First-principles data

r2SCAN+rVV10 predicts that one Kr atom in vitreous HfO2 (TS geometry, diffusion bottleneck of a single cell, ring with 5 Hf and 5 O, center 0.69 Å from the nearest atom of the guest-free host, shortest contact d(Kr–Hf) = 2.53 Å) (remark: a learned potential made the glass; bonds of the glass change; a lower path may be missing) has a Bader charge of Kr of 0.03 e, a largest displacement of an atom of the glass of 3.08 Å, a strain energy of the glass of 5.24 eV and a strain energy that stays once the gas is removed of 0.84 eV. r2SCAN gives Ir (iridium) (Fm-3m, cubic) (uniaxial tension along [100] superimposed on a constant hydrostatic pressure of 4 GPa, other stress components relaxed, stress and strain relative to the hydrostatic state) (remark: past the first instability in r2SCAN) a true tensile stress (at 27.5% tensile strain) of 54.1 GPa, a true tensile stress (at 30% tensile strain) of 53.3 GPa and a true tensile stress (at 32.5% tensile strain) of 51.9 GPa. LAK + Landauer transport predicts that the Si-terminated fluorite CoSi2(111) / MnP-type NiSi(010) junction (listed from the bottom up, matched at 9:4 surface cells, strained by up to 2.3%, each crystal's close-packed rows turned from the last one's by 14°) (remark: the same calculation in r2SCAN missed its lab check on sharp joins of pure metals; an idealized interface) has a specific resistance of 2.35 fΩ m², a mean electron reflection probability (incident from the lower CoSi2) of 68.1 %, a mean electron reflection probability (incident from the upper NiSi) of 53.0 % and a Landauer conductance per area of 0.2572 ×10¹⁵ S/m². CCSD(T)//PBE0-D3(BJ) predicts that the gas-phase reaction MgI2 + H2O → MgI(OH) + HI (remark: not checked against measurements) has a reaction enthalpy at 298 K of 73.4 kJ/mol. rev-vdW-DF2 gives gaseous ZnC10H23NO in the saturated vapor over solid Zn2(C8H18NO)2(Et)2 (C8H18NO has SMILES CC(CC(C)(C)[O-])N(C)C) (molecular solid, space group: P-1, formula units per primitive cell: 1) (remark: this method missed its lab check on differences between like compounds; melting and decomposition are ignored; this method overstates metal-organics' vapor pressures, on average over tenfold; this functional's sublimation energies depend on the pseudopotentials) a mole fraction (at the temperature where the vapor pressure is 1 Torr) of 0.051. HSE06-D3(BJ)//r2SCAN+rVV10 with a ωB97M-V cluster correction gives the etch step (*N)2(*NH)SiF + H2O(g) → (*N)2SiF(OH)···*NH2 (H2O adding across the Si-N back bond (to *NH); biaxially strained by -2%) on (0001) surface of β-Si3N4 terminated by NH2 (6.0 nm⁻²) and NH (6.0 nm⁻²) (supercell cross-section 1.44 nm²) (remark: not checked against measurements) an adsorption energy before reaction (negative if bound) of -0.42 eV and a reaction energy (from the separated reactants to the product) of 0.70 eV. HSE06 ΔSCF on r2SCAN+rVV10 geometries gives a Hf atom (in Cl3Hf; bonded to 3 Cl, and to 3 N of the surface) of the adsorbed product of the step N-H* + HfCl4 → N-HfCl3* + HCl on (101) surface of α-cristobalite SiO2 with NH2 at a coverage of 4.9 nm⁻² (θ = 0.61 nm⁻²) (remark: not checked against measurements; one of several forms of this termination; the surface is metastable, as it has a lower form; the product may have lower forms; less sure for a transition metal in a compound) a core-level Hf 4f7/2 binding-energy shift (relative to Hf bonded to 4 Cl in gaseous HfCl4) of -3.20 eV. optB88-vdW//rev-vdW-DF2 gives the reaction Sc(acac)2* + H* → Sc(acac)* + Hacac* on Al/Sc-terminated Al3Sc(111) (Hacac: acetylacetone (enol), acac: acetylacetonate) (remark: the same calculation in rev-vdW-DF2 missed its lab check; the saddle is only one stage's, and another may be higher; the barrier may be too low, as DFT didn't follow the whole path; DFT didn't follow the whole path; the saddle is mainly another motion than the bond's breaking) an activation barrier from the separately adsorbed reactants of 2.81 eV. r2SCAN predicts that interstitial H (charge 0; as H on metal; nearest metals In at 2.0 Å, Ga at 2.1 Å, Ga at 2.7 Å, Ga at 2.7 Å and In at 2.8 Å) in amorphous InGaZnO4 (cooled at 3 K/ps) (remark: not checked against measurements; a learned potential made the glass; the structure isn't a minimum in HSE06; this form is never the stable one in HSE06) has a standard deviation of the whole ESR pattern from In, Ga and H hyperfine splittings of 31.6 mT, a standard deviation of the whole ESR pattern from In, Ga and H hyperfine splittings (without the nucleus that adds most) of 20.4 mT and a participation ratio of the spin (as a share of a cell of about 170 atoms) of 0.032. r2SCAN+rVV10//rev-vdW-DF2 predicts that surface-bound SiHCl on silicon-terminated TaSi2(10-12) (remark: the same calculation in rev-vdW-DF2 missed its lab check) has a formation energy (against SiH4(g), HCl(g) and H2(g)) of -1.72 eV. scalar-relativistic ωB97M-V gives an isolated system of one neutral lanthanum atom and one neutral hafnium atom (energies in the center-of-mass system, collision at zero impact parameter, lowest state found) (remark: not checked against measurements; lacks spin-orbit coupling, which matters here) a distance of closest approach (at 1 eV) of 2.024 Å, a distance of closest approach (at 3 eV) of 1.934 Å, a distance of closest approach (at 10 eV) of 1.758 Å, a distance of closest approach (at 30 eV) of 1.534 Å, a distance of closest approach (at 100 eV) of 1.254 Å and a distance of closest approach (at 300 eV) of 1.001 Å. r2SCAN gives P on Ta's site at the coherent twin boundary on (112) in Ta (Im-3m) (after sliding sideways from the ideal structure) (remark: not checked against measurements; the reference site may not be converged) a segregation energy (on the site nearest the fault plane, negative if bound) of -0.275 eV and a segregation energy (on the lowest site near the fault, negative if bound) of -0.403 eV. ωB97M-V//ωB97X-D3(BJ) predicts that the gas-phase dissociative ionization e⁻ + ZrCp(NH2)3 → ZrCp(NH2)2⁺ + NH2 + 2 e⁻ (remark: not checked against measurements) has a thermochemical threshold energy at 0 K of 9.62 eV. r2SCAN+rVV10 gives an M-phase (P21/c) ZrO2 (010) film with 6 layers of metal ions and vacuum on both sides (surface oxygen replaced by fluorine (2 F per O), 1 O exchanged per side per 27 Å²) (remark: not checked against measurements) a mean bond length in cation layer 1 (counted from the surface, mean of both faces) of 2.099 Å, a mean bond length in cation layer 2 (counted from the surface, mean of both faces) of 2.140 Å and a mean bond length in cation layer 3 (counted from the surface, mean of both faces) of 2.144 Å. r2SCAN+rVV10 predicts that substitutional defect Ti_W in an unsupported 2H-WS2 sheet one monolayer thick (remark: such values missed their lab check) has a transition level above valence band (0/-1) of 0.71 eV, a transition level below conduction band (0/-1) of 1.27 eV, a transition level relative to the vacuum level (0/-1) of -5.25 eV, a transition level above valence band (-1/-2) of 1.80 eV, a transition level below conduction band (-1/-2) of 0.17 eV and a transition level relative to the vacuum level (-1/-2) of -4.15 eV. ωB97M-V//ωB97X-D3(BJ) gives the abstraction reaction SiBr4 + CH3 → SiBr3 + CH3Br in the gas phase a Eckart tunneling factor at the highest transition state (100 °C) of 1, a Eckart tunneling factor at the highest transition state (200 °C) of 1, a Eckart tunneling factor at the highest transition state (300 °C) of 1 and a Eckart tunneling factor at the highest transition state (400 °C) of 1. optB86b-vdW predicts that a 4-layer stack of WSe2 in AbA BcB CbC BaB stacking (sites lettered from the bottom, anions in capitals) (remark: not checked against measurements) has a mean electrostatic potential at layer 2's atoms minus layer 1's (from the bottom) of -40.1 mV, a mean electrostatic potential at layer 3's atoms minus layer 2's (from the bottom) of -1.6 mV and a mean electrostatic potential at layer 4's atoms minus layer 3's (from the bottom) of -57.5 mV. G0W0@r2SCAN predicts that non-crystalline Ga-Zn oxide with Ga and Zn in a 5:1 molar ratio (remark: a learned potential made the glass; larger cells give narrower gaps) has a calculated gap with tail states of 4.17 eV. rev-vdW-DF2 gives the elementary step cyclo[CCHCHCHCH]* → cyclo[CCCHCHCH]* + H* on the Al/Rh-terminated RhAl(110) surface (remark: not checked against measurements) a reaction energy (each species adsorbed separately) of -0.15 eV. r2SCAN+rVV10 predicts that the reaction Al-O + NH3 → Al-NH2 + H-O of one molecule with one Al-O bond in amorphous Al2O3 (mean over 3 typical bonds) (remark: this method missed its lab check on reaction energies; a learned potential made the glass; the search is unsure in glasses with a metal; at some sites the attacked bond doesn't fully break) has a reaction energy (from the free gas and the empty glass, negative if favourable) of 1.98 eV. r2SCAN-D4//ωB97X-D3(BJ) predicts that gaseous Ge2 (name: digermanium) (remark: not checked against measurements) has a vertical ionization energy of 7.60 eV, an adiabatic ionization energy of 7.58 eV, a vertical electron affinity of 1.94 eV, an adiabatic electron affinity of 1.94 eV and an anion vertical detachment energy of 2.04 eV. PBEsol (partly with r2SCAN force constants) + T-matrix and Boltzmann transport predicts that Cr on In's site in bixbyite In2O3 (Ia-3) (C2-symmetric In site, charge +1, 2 unpaired electrons, no free-carrier scattering, 1e20 defects/cm³) (remark: the same calculation in r2SCAN missed its lab check on dopants that give free carriers; the defect's scattering is probably a little low; leaves out scattering by the defect's spin or reorientation) has a lattice thermal conductivity at 300 K (with only the defect's force-constant change) of 12.0 W/(m K). ωB97M-V//ωB97X-D3(BJ) gives gaseous Ir(cyclo[CH2CH2CHCHCH2CHCHCH])(acac) (acac: acetylacetonate) a ground-state spin multiplicity of 2. PBEsol on r2SCAN geometries predicts that Ag diffusion via vacancies in RuAl (ruthenium aluminide) (Pm-3m, cubic) (at an Al lattice site with a paired Al vacancy, rich limits bounded by the pure elements or by spontaneously forming vacancies, no competing compounds included) (remark: the same calculation in r2SCAN missed its lab check; a structure wasn't relaxed in its final electronic state; a lower, disordered structure isn't counted; an upper bound; the vacancy wasn't relaxed in its final electronic state; diffusion in real samples may be far faster) has an activation energy of diffusion with equilibrium vacancies (Ru-rich) of 5.66 eV and an activation energy of diffusion with equilibrium vacancies (Al-rich) of 6.91 eV. r2SCAN+rVV10//rev-vdW-DF2 predicts that Al(C2H5)I on the γ-TiAl(110) surface terminated by Al (remark: the same calculation in rev-vdW-DF2 missed its lab check; some starts fell apart, so it may be short-lived; the slab's lower magnetic state isn't used) has a formation energy (against Al(s), CH4(g), HI(g) and H2(g)) of -1.04 eV. r2SCAN+rVV10 predicts that one Sb atom on free-standing monolayer 1T-HfSe2 with two Se vacancies, one in each face and as close as they can be (at the transition state for passing through) has a distance from the sheet's mid-plane of 0.00 Å, a Bader charge of Sb of -0.59 e, a shortest Sb-Hf distance of 2.66 Å and a deformation energy of the sheet of 1.09 eV. PBEsol predicts that perovskite (SrZrO3)_8 containing 6 substitutional Ca at Sr positions (single SQS cell, stress σ = 0, SG P21/m, pseudocubic setting with a ≤ b ≤ c) (remark: not checked against measurements) has a lattice constant a of 4.011 Å, a lattice constant b of 4.017 Å, a lattice constant c of 4.025 Å, a volume per formula unit of 64.83 Å³, a mean bond angle at the anions that join octahedra of 147.2 degrees and a largest deviation of a cell angle from 90° of 1.6 degrees. ωB97M-V//ωB97X-D3(BJ) gives the gas-phase dissociation Ni(MeCp)2⁺ → Ni(MeCp) + MeCp⁺ (remark: not checked against measurements; a ground state's spin is unsure) a dissociation energy at 0 K of 5.12 eV. r2SCAN-D4//ωB97X-D3(BJ) predicts that the gas-phase dissociative electron attachment e⁻ + AlMe2(nPr) → AlMe(nPr) + CH3⁻ (remark: not checked against measurements) has a thermochemical threshold energy at 0 K of 3.39 eV. ωB97M-V//ωB97X-D3(BJ) gives the gas-phase dissociation Y(iPr-fmd)2⁺ → Y(iPr-fmd) + iPr-fmd⁺ (rearranged) (iPr-fmd: N,N'-diisopropylformamidinato) (remark: not checked against measurements) a dissociation energy at 0 K of 6.32 eV. CCSD(T)//PBE0-D3(BJ) gives the gas-phase reaction PH2(NHtBu) → PH2 + NHtBu (remark: not checked against measurements) a bond dissociation enthalpy at 298 K of 298.0 kJ/mol. HSE06 predicts that the point defect Nb_{Mo} in 2H-molybdenum ditelluride (P63/mmc, hexagonal) (remark: may be too deep; less sure for a partly filled d or f shell; this method missed its lab check) has a transition level above valence band (0/-1) of 0.19 eV and a transition level below conduction band (0/-1) of 1.02 eV.